With r2SCAN meta-GGA, we obtain for Ca3Hf3MoN8 (R-3m, rhombohedral) a gap slope with pressure of -6.7 meV/GPa, a calculated gap slope with log volume of 1.14 eV, a calculated least direct gap slope with log volume of 1.14 eV and a hydrostatic bulk modulus of 169 GPa.
With r2SCAN meta-GGA, we obtain for HfRuGa (P-62m, hexagonal) a reflectance (450 nm) of 52 %, a reflectance (550 nm) of 49 %, a reflectance (633 nm) of 53 % and a reflectance (650 nm) of 53 %.